Sr₃H₅Cl in Cmcm | r²SCAN | electron effective mass: 1.10 electron masses
Rb₂NaYbBr₆ in Fm3̄m | r2SCAN+rVV10 | quadrupole coupling size (Na): 0.039 MHz | highest NQR line (Na): 0.019 MHz | field gradient Vzz (Br): 8.77 ×10²¹ V/m² | field gradient's asymmetry (Br): 0.24 | quadrupole coupling size (Br): 65.5 MHz | highest NQR line (Br): 33.0 MHz
Sr₂Au₄Zn₃Bi in P4̄m2 | r²SCAN | width of hyperbolic range: 0.00 eV | mean interband ε2 from 800 to 2500 nm: 50
Ra₂LuTaO₆ in Fm3̄m | r²SCAN | calculated band gap: 4.03 eV